formula & case & method & remark & result \\
\hline
AlN glass & vanadium on the aluminum site, average over sites & HSE06 hybrid DFT & this method missed its lab check in oxides; a learned potential made the glass & vertical charge transition level above the VBM, charge +2 to +1 1.36 eV; E_CBM − ε_vert(+2→+1) 2.16 eV; vertical charge transition level above the VBM, charge +1 to 0 2.28 eV; E_CBM − ε_vert(+1→0) 1.24 eV; vertical charge transition level above the VBM, charge 0 to +1 0.63 eV; E_CBM − ε_vert(0→+1) 2.89 eV \\
Al2O3 glass & silver in an interstitial position, average over sites & HSE06 hybrid DFT & this method missed its lab check; a learned potential made the glass; only 2 of 6 sites gave a value & vertical charge transition level above the VBM, charge +1 to 0 5.10 eV; E_CBM − ε_vert(+1→0) 0.38 eV \\
SiN1.333 glass & antisite silicon on the nitrogen site, average over sites & HSE06 hybrid DFT & this method missed its lab check in oxides; a learned potential made the glass & vertical charge transition level above the VBM, charge +2 to +1 1.42 eV; E_CBM − ε_vert(+2→+1) 2.89 eV; vertical charge transition level above the VBM, charge 0 to +1 1.12 eV; E_CBM − ε_vert(0→+1) 3.09 eV; vertical charge transition level above the VBM, charge 0 to -1 3.48 eV; E_CBM − ε_vert(0→-1) 0.73 eV \\
amorphous Ta2O5 & Zr on Ta's site, mean over sites & HSE06 hybrid DFT & this method missed its lab check; a learned potential made the glass & vertical charge transition level above the VBM, charge 0 to -1 2.64 eV; E_CBM − ε_vert(0→-1) 2.24 eV \\
In2O3 glass & interstitial oxygen, average over sites & HSE06 hybrid DFT & this method missed its lab check; a learned potential made the glass; often inside a band & vertical charge transition level above the VBM, charge +1 to 0 2.59 eV; E_CBM − ε_vert(+1→0) -0.47 eV \\
amorphous SiO2 & Re on Si's site, mean over sites & HSE06 hybrid DFT & this method missed its lab check; a learned potential made the glass; HSE06 spreads holes too much in silica; often inside a band & vertical charge transition level above the VBM, charge +1 to +2 -0.09 eV; E_CBM − ε_vert(+1→+2) 7.58 eV \\
Hf2Si2N2O5 glass & copper in an interstitial position, average over sites & HSE06 hybrid DFT & this method missed its lab check in oxides; a learned potential made the glass; only 1 of 6 sites gave a value & vertical charge transition level above the VBM, charge +3 to +2 1.13 eV; E_CBM − ε_vert(+3→+2) 3.51 eV \\
amorphous HfAl2O5 & interstitial Cl, mean over sites & HSE06 hybrid DFT & this method missed its lab check; a learned potential made the glass; only 2 of 6 sites gave a value & vertical charge transition level above the VBM, charge 0 to +1 -0.36 eV; E_CBM − ε_vert(0→+1) 6.00 eV \\
La2O3 glass & gallium on the lanthanum site, average over sites & HSE06 hybrid DFT & this method missed its lab check; a learned potential made the glass; only 1 of 5 sites gave a value & vertical charge transition level above the VBM, charge +1 to 0 1.72 eV; E_CBM − ε_vert(+1→0) 3.20 eV \\
InGaZnO4 glass & oxygen vacancy, average over sites & HSE06 hybrid DFT & this method missed its lab check; a learned potential made the glass; only 4 of 12 sites gave a value & vertical charge transition level above the VBM, charge +1 to +2 1.65 eV; E_CBM − ε_vert(+1→+2) 1.09 eV \\
Y2O3 glass & lanthanum on the yttrium site, average over sites & HSE06 hybrid DFT & this method missed its lab check; a learned potential made the glass; only 1 of 6 sites gave a value & vertical charge transition level above the VBM, charge 0 to +1 -0.26 eV; E_CBM − ε_vert(0→+1) 5.56 eV; vertical charge transition level above the VBM, charge -1 to 0 3.68 eV; E_CBM − ε_vert(-1→0) 1.54 eV \\
HfSiO4 glass & arsenic on the oxygen site, average over sites & HSE06 hybrid DFT & this method missed its lab check; a learned potential made the glass & vertical charge transition level above the VBM, charge +1 to 0 5.24 eV; E_CBM − ε_vert(+1→0) 0.72 eV; vertical charge transition level above the VBM, charge 0 to +1 1.62 eV; E_CBM − ε_vert(0→+1) 4.32 eV; vertical charge transition level above the VBM, charge 0 to -1 5.09 eV; E_CBM − ε_vert(0→-1) 0.85 eV \\
Si4N2O5 glass & fluorine on the nitrogen site, average over sites & HSE06 hybrid DFT & this method missed its lab check in oxides; a learned potential made the glass; HSE06 spreads holes too much in silica; only 3 of 6 sites gave a value & vertical charge transition level above the VBM, charge -1 to 0 2.46 eV; E_CBM − ε_vert(-1→0) 3.09 eV \\
ZrO2 glass & yttrium on the zirconium site, average over sites & HSE06 hybrid DFT & this method missed its lab check; a learned potential made the glass; only 3 of 6 sites gave a value & vertical charge transition level above the VBM, charge 0 to -1 2.64 eV; E_CBM − ε_vert(0→-1) 2.59 eV \\
Si2N2O glass & phosphorus on the silicon site, average over sites & HSE06 hybrid DFT & this method missed its lab check in oxides; a learned potential made the glass; only 1 of 6 sites gave a value & vertical charge transition level above the VBM, charge +1 to 0 4.12 eV; E_CBM − ε_vert(+1→0) 0.11 eV \\
GeO2 glass & sulfur on the oxygen site, average over sites & HSE06 hybrid DFT & this method missed its lab check; a learned potential made the glass & vertical charge transition level above the VBM, charge +1 to 0 2.48 eV; E_CBM − ε_vert(+1→0) 2.75 eV; vertical charge transition level above the VBM, charge 0 to +1 0.11 eV; E_CBM − ε_vert(0→+1) 5.11 eV; vertical charge transition level above the VBM, charge -1 to 0 3.72 eV; E_CBM − ε_vert(-1→0) 1.50 eV \\
HfO2 glass & thallium on the hafnium site, average over sites & HSE06 hybrid DFT & this method missed its lab check; a learned potential made the glass; only 2 of 6 sites gave a value & vertical charge transition level above the VBM, charge -1 to 0 0.19 eV; E_CBM − ε_vert(-1→0) 5.48 eV \\